Computed values

HSE06 on r2SCAN geometries gives a Zn atom (bonded to 4 O at 1.86 to 2.23 Å) in low-density amorphous InGaZnO4 (5.53 g/cm³) (defect-free, melt-quenched sample 5) (remark: such values missed their lab check; a learned potential made the glass) a C_Q(⁶⁷Zn) of 30.9 MHz.